When a neutral vacancy on the Ca sublattice in MgCaSrPAs (space group Cmc21) (60-atom simulation cell, with respect to the elemental phases) is calculated with PET-OMat-S (machine-learned potential), the formation energy E_f is 3.47 eV.

We ran DD-PBE0 on neutral antisite Sb on the In sublattice (next to 2 P and 2 Sb) in AlIn5P4Sb2 (space group Pmm2) (cell size N_atoms = 24) (remark: doubtful: the step to a band edge, which was taken from another method's bands, may not hold here) and found that its calculated energy separation between the highest filled and lowest empty states is 0.137 eV.

We ran WC on the (110) surface of FeF2 (space group C2/m) (12.0 Å film) (remark: not the ground state) and found that its electron affinity is 4.37 eV.

We ran r2SCAN on Pd4Ru2Os (space group C2/m) and found that its atomic volume is 14.3 Å^3/atom.